First-principles data

TiSc<sub>2</sub>(001) slab in I4/mmm, tetragonal / r2SCAN meta-GGA / surface energy: 1.06 J/m²
Zr<sub>3</sub>SiO in Cmcm, orthorhombic / r2SCAN meta-GGA / shear modulus G: 93 GPa / elastic modulus: 233 GPa
Sr23CoNb4O32 in Cm / r2SCAN meta-GGA / bulk modulus: 86 GPa
tetragonal LaSeF / r2SCAN meta-GGA / V/N: 20.6 Å3/atom
Rh<sub>2</sub>Ni in Immm, orthorhombic / OFR2 / formation energy: 0.04 eV atom⁻¹
K<sub>2</sub>TeO<sub>3</sub> in P-3, trigonal / HSE06 hybrid DFT / theoretical direct band gap: 4.98 eV / theoretical electronic band gap E<sub>g</sub> with SOC included: 4.75 eV
HgTl<sub>2</sub>SiTe<sub>4</sub> in I-42m, tetragonal, neutral missing tellurium atom / r2SCAN meta-GGA / change in net spin moment caused by a single vacancy: 0.00 Bohr magnetons
Ba2LaTaO6 in C2/m / HSE06 hybrid DFT (remark: without LO-TO splitting) / top zone-centre optical mode: 793 cm⁻¹
Ti<sub>2</sub>Hf in P6/mmm, hexagonal / revTPSS / theoretical density: 8.22 g/cm³ / Fermi-level density of states: 0.87 per eV per atom
PbHf<sub>4</sub>C<sub>3</sub> in P6<sub>3</sub>/mmc, hexagonal / r2SCAN+rVV10 / magnetic moment: 0.00 μB per atom
ZrSnO4 in Cmmm / r2SCAN+rVV10 / V/N: 12.4 Å3/atom
fluorite-type PtGa2 in Fm-3m / r2SCAN meta-GGA / formation energy: -0.63 eV atom⁻¹
Zn<sub>2</sub>Si<sub>2</sub>SbP<sub>3</sub>(201) slab in C2, monoclinic / r2SCAN meta-GGA / surface energy: 0.83 J/m²
WSr<sub>3</sub>O<sub>6</sub> in P2<sub>1</sub>/c, monoclinic / HSE06 hybrid DFT / theoretical direct band gap: 4.79 eV / theoretical electronic band gap E<sub>g</sub> with SOC included: 4.56 eV / theoretical density: 6.13 g/cm³ / energy above the lowest-energy combination of other phases: -27 meV atom⁻¹
InSbSe in Pm / r2SCAN+rVV10 / formation energy: -0.42 eV atom⁻¹
ordered ErGa<sub>0.5</sub>Al<sub>1.5</sub>(02-21) slab in R-3m, rhombohedral / r2SCAN meta-GGA / E<sub>vac</sub> − E<sub>F</sub>: 3.72 eV
RuCdTe<sub>4</sub> in P2/m, monoclinic / r2SCAN meta-GGA / formation energy: -0.17 eV atom⁻¹
Fe3Pd4 in C2/m / r2SCAN meta-GGA / magnetic moment: 1.51 μB per atom
Fe-langasite TaFe<sub>3</sub>Ba<sub>3</sub>Si<sub>2</sub>O<sub>14</sub> / HSE06 hybrid DFT (remark: the magnetic order is undecided) / magnetic moment: 0.22 μB per atom
V<sub>5</sub>SiC<sub>2</sub>(001) slab in I4/mcm, tetragonal / r2SCAN meta-GGA / E<sub>vac</sub> − E<sub>F</sub>: 4.76 eV
CdC6H6O6N2·5H2O in C2/c / r2SCAN+rVV10 / shear modulus G: 10 GPa / elastic modulus: 26 GPa
Bi<sub>3</sub>SbTe<sub>2</sub>(0001) slab in P-3m1, trigonal / r2SCAN meta-GGA (remark: on (0001), nearest to Sb) / E<sub>a</sub>(H<sub>2</sub>(g) dissociative adsorption, r2SCAN): 1.79 eV / r²SCAN transition state energy for dissociative chemisorption of H<sub>2</sub>: 1.79 eV / r2SCAN final-state (FS) energy of H<sub>2</sub> split into neighbouring adsorbates: 1.42 eV
Ti<sub>3</sub>Se in Cmcm, orthorhombic / r2SCAN meta-GGA / bulk modulus: 136 GPa
AlCdCuTe<sub>3</sub> in C222<sub>1</sub>, orthorhombic / a calculation of effective masses (r2SCAN on HSE06's structure, without spin-orbit coupling) / average effective mass of holes: 0.85 m_e / smallest principal effective mass of holes: 0.81 m_e / m<sub>h</sub>* along the heaviest direction: 0.90 m_e / density of states effective mass of holes m<sub>dh</sub>: 1.81 m_e / energy separation to the next band at the valence band maximum: 0.02 eV / minimum energy spacing between the highest and second-highest valence bands near the band edge: 0.01 eV
Mn<sub>3</sub>Cu<sub>3</sub>Te<sub>8</sub> in R-3m, rhombohedral / r2SCAN meta-GGA / theoretical density: 6.47 g/cm³ / energy above the lowest-energy combination of other phases: 35 meV atom⁻¹ / cohesive energy (E<sub>coh</sub>): 3.10 eV atom⁻¹ / Fermi-level density of states: 0.57 per eV per atom
Ga<sub>2</sub>SiSe in I-42d, tetragonal / HSE06+D3 / magnetic moment: 0.00 μB per atom
Ga<sub>5</sub>Ru<sub>6</sub>Ta(010) slab in Cmmm, orthorhombic / RPBE / RPBE-calculated hydrogen adsorption energy ΔE_H*: -0.35 eV / RPBE-calculated sulfur adsorption energy ΔE_S*: -1.474 eV / hydrogen adsorption energy minus sulfur adsorption energy calculated with the RPBE functional: 1.12 eV
Al<sub>6</sub>Pd in Cmcm, orthorhombic / r2SCAN meta-GGA / theoretical density: 3.96 g/cm³ / energy above the lowest-energy combination of other phases: 105 meV atom⁻¹ / cohesive energy (E<sub>coh</sub>): 3.85 eV atom⁻¹ / Fermi-level density of states: 0.38 per eV per atom
AlGa<sub>6</sub>La<sub>2</sub> in P-3m1, trigonal / r2SCAN meta-GGA / shear modulus G: 47 GPa / elastic modulus: 117 GPa
ZnSrO<sub>2</sub>(102) slab in Pnma, orthorhombic / r2SCAN meta-GGA / surface energy: 1.17 J/m²
In<sub>7</sub>AgRb<sub>2</sub>(101) slab in P-4m2, tetragonal / r2SCAN meta-GGA / surface energy: 0.46 J/m²
IrW<sub>2</sub>Ti<sub>8</sub> in C2/m, monoclinic, no spin / r2SCAN meta-GGA / formation energy: -0.22 eV atom⁻¹